Simulation summary

We ran r2SCAN+rVV10 on antipolar o-ZrO2 (Pbca) with 6.25% of cation sites occupied by Ge and 6.25% by Sn (unstressed, disorder represented by a single Zr28Ge2Sn2O64 quasirandom cell) and found that its effective CN of O is 3.3 and its average length of bonds to O is 2.126 angstrom.
We ran GGA-PBEsol on (In + F)-doped rutile TiO2 (16-f.u. cell, 1 Ti replaced with In, 1 O replaced with F) (lowest-energy arrangement identified, zero stress, space group Cm (No. 8), axes of the ideal rutile cell with a ≤ b) (remark: the same calculation in r2SCAN+rVV10 missed its lab check; functionals disagree on how polar it is; the cell is polar, so this may be a frozen ferroelectric's response; undoped rutile TiO2 comes out much too soft) and found that its frequency of the soft mode polarized along a is 39 cm-1, its soft TO mode frequency for E ∥ b is 39 cm-1, its soft-mode wavenumber along c is 40 cm-1, its Δε_soft/ε_ion along a is 0.14, its soft-mode fraction of the ionic dielectric constant along b is 0.14 and its Δε_soft/ε_ion along c is 0.84.
When the point defect Be_Mg in rutile magnesium fluoride (using elemental reference phases for the atomic chemical potentials) is calculated with HSE06 (remark: not checked against measurements), the midgap formation energy is 2.21 eV, the energetically most favorable charge state, Fermi level halfway between VBM and CBM is 0.00 e, the formation energy in the +1 charge state with the Fermi level at the valence band maximum is 2.05 eV and the formation energy in the 0 charge state with the Fermi level at the valence band maximum is 2.21 eV.
We ran HSE06//r2SCAN+rVV10 on the reaction HBr(g) → HBr(surface, split or whole) on HBr/anatase-TiO2(001) (coverage 7.0 nm⁻², clean starting surface) (surface area of 1.28 nm² per cell) (remark: not checked against measurements; a rebuilt layer, which a real surface needn't reach; the starting surface has a lower form) and found that its cumulative average reaction energy up to this coverage, starting from zero is -1.02 eV and its average reaction energy from 5.5 per nm² to this coverage is -0.22 eV.
We ran r2SCAN+rVV10 on the reaction Hf(NMe2)2* + 2 F* → Hf vacancy + HfF2(NMe2)2(g) at a top Hf atom (originally bonded to 6 F) on amorphous HfOF2 (a-HfOF2) (surface area of 1.39 nm² per cell) (remark: not checked against measurements; one site of one small amorphous model) and found that its energy to desorb the etch product is 3.85 eV.
When indium on the hafnium site near the interface of a-HfO2 on a-In3GaZn2O8 (at a depth of 1.2 Å in amorphous HfO2 from interface 2, 6-fold coordinated by O) is calculated with HISS (remark: one site in one model; shallow levels aren't counted), the stable charge state at the VBM of amorphous In3GaZn2O8 is 1 e and the thermodynamically stable charge state for EF at the a-In3GaZn2O8 CBM is -1 e.
We ran GGA-PBEsol on one adsorbed Al atom at an A-type step (square microfacet) of Al(111) with an alternating Al–Ti step edge (remark: the added element's arrangement is assumed) and found that its nearest-neighbor Al distance at the step foot is 2.65 angstrom, its Bader partial charge at the base of the step is -0.13 e and its absolute Hirshfeld spin moment at the foot of the step is 0.00 μ_B.
When the aqueous cleavage of the Si-N bond of Si(NHSiH3)2(NH2)-NHSiH3 (a cluster model of silicon nitride) by acid hydrolysis with H3O⁺ (3 further explicit waters, etchant at 1 mol/L, associative path) is calculated with PBE0-D3(BJ)/SMD//B3LYP-D4 (remark: this method missed its lab check), the Int3 adduct free energy vs. free reactants (25 °C) is -18.5 kJ/mol and the ΔG of adduct intermediate IM4 with respect to the separate reactants at 25 °C is -22.8 kJ/mol.
We ran harmonic transition-state theory on rev-vdW-DF2 on CH3C(O)CHCHCHCH* dissociation to CH2C(O)CHCHCHCH* + H* at the (111) surface of platinum (remark: this method missed its lab check on barriers) and found that its log10(k1/s⁻¹), forward step, T = 200 °C is 4.5, its log10(k1/s⁻¹), forward step, T = 300 °C is 5.8, its log10(k1/s⁻¹), forward step, T = 400 °C is 6.8 and its log10 of the reverse rate coefficient in s⁻¹ per surface site at 300 °C, for unit coverages of the reacting species is 4.8.
When the ligand transfer F* + AlH(CH3)2 → H* + AlF(CH3)2, which hands H to a top Al atom (originally bonded to 5 F) on α-AlF3(01-12) at the pentacoordinated surface site (surface area of 1.92 nm² per cell) is calculated with rev-vdW-DF2//r2SCAN+rVV10 (remark: r2SCAN+rVV10 missed its lab check on barriers; a lower path may exist; the saddle may be that of another motion), the intrinsic activation energy (relative to the adsorbed reactant) is 2.05 eV, the ΔETS (relative to the separated reactants) is -0.22 eV, the reverse reaction barrier with the products still adsorbed is 1.70 eV and the effective barrier including desorption, defined as the largest rise from any state to a later state is 2.52 eV.
We ran HSE06 on the point defect Ba_Nb in ζ-niobia (remark: the host's gap is unsure) and found that its (3+/+) CTL above the VBM is 1.27 eV, its (3+/+) CTL below the CBM is 2.81 eV, its (+/0) CTL above the VBM is 1.46 eV, its (+/0) CTL below the CBM is 2.62 eV, its (0/-) CTL above the VBM is 1.78 eV and its (0/-) CTL below the CBM is 2.30 eV.
We ran r²SCAN on an O atom (bonded to 1 In, 1 Ga and 2 Zn; 3.25 Å from the defect) at an O vacancy holding one H (charge +1; as H on metal; the missing O was bonded to 1 In and 3 Zn; nearest metals Zn at 1.8 Å, Zn at 1.8 Å, Zn at 2.0 Å, In at 2.4 Å and Ga at 3.6 Å) in amorphous multicomponent oxide with In, Ga and Zn cations in a mole ratio of 1:1:4 (remark: not checked against measurements; a learned potential made the glass; without the cell's charged background, about 0.2 eV higher per unit of positive charge; with the core hole its sign may differ) and found that its O 1s XPS binding energy shift (initial-state approximation) referenced to the mean of all O sites in the defect-free film is 0.77 eV and its O 1s binding energy shift without final-state effects, relative to the same atom in the absence of the defect is 0.27 eV.
We ran harmonic transition-state theory on r2SCAN+rVV10//rev-vdW-DF2 on the reaction Rh(CH2CHCH2)(CO)2* → Rh(CH2CHCH2)(CO)* + CO* on Si-terminated MnP-type RhSi(011) (axes b < a < c) precovered with 12.6 Si per nm² (1.58 nm² cell) (remark: the same calculation in rev-vdW-DF2 missed its lab check on clean surfaces' barriers; an adsorbed state may be short-lived; the barrier may be too high, as the path starts above the reactants' lowest state; the search may have missed a lower arrangement of the layer; may be too fast, as any rise to the separated fragments isn't counted) and found that its log10(k1/s⁻¹), forward step, T = 200 °C is 3.0, its log10(k1/s⁻¹), forward step, T = 300 °C is 4.6 and its log10(k1/s⁻¹), forward step, T = 400 °C is 5.7.
We ran r²SCAN on an O atom (bonded to 3 Ga at 1.87 to 1.97 Å) in amorphous InGaO_x (In/Ga = 1/5) (pristine, quenched model 7) (remark: such values missed their lab check; a learned potential made the glass) and found that its C_Q(¹⁷O) is 4.46 MHz and its asymmetry ηQ of the quadrupole coupling tensor is 0.88.
When the reaction O-SiH(NMe2)2* + H2O → O-SiH(NMe2)(OH)* + HNMe2 (co-reactant's ligand exchange; following O-H* + SiH(NMe2)3 → O-SiH(NMe2)2* + HNMe2; the grafted Si is bonded to one O of the surface) on monoclinic HfO2(-111) bearing 2.3 terminal OH and 2.3 bridging OH per nm² (hydroxylated) (in-plane supercell area of 1.31 nm²) is calculated with transition-state theory on RPBE//r2SCAN+rVV10 (remark: r2SCAN+rVV10 missed its lab check on barriers; a higher saddle may lie on the way; the barrier may be largely the molecule's release from another site), the log10 of the pseudo-first-order rate constant (s⁻¹) for reaction of a free site with the gas at 1 Torr and 300 °C is -5.6, the log10 of the pseudo-first-order rate constant (s⁻¹) for reaction of a free site with the gas at 1 Torr and 400 °C is -4.6, the log10 k for the surface reaction of the adsorbed reactant (k in s⁻¹, 100 °C) is -6.1, the log10 k for the surface reaction of the adsorbed reactant (k in s⁻¹, 200 °C) is -2.3, the log10 k for the surface reaction of the adsorbed reactant (k in s⁻¹, 300 °C) is 0.2 and the log10 k for the surface reaction of the adsorbed reactant (k in s⁻¹, 400 °C) is 1.9.
We ran TASK on an Al vacancy near the interface of SiO2 on the polar faces of Al0.25Ga0.75N (interface 2: N-polar Al0.25Ga0.75N(000-1) against SiO2, site 1.4 Å into Al0.25Ga0.75N with 4 N neighbours) (remark: one site in one model; the defect moves or rebonds away from this site; includes a wider rearrangement of the stack; the same calculation in HSE06 missed its lab check) and found that its +1/0 CTL relative to the Al0.25Ga0.75N VBM is 1.71 eV and its 0/-1 CTL relative to the Al0.25Ga0.75N VBM is 0.57 eV.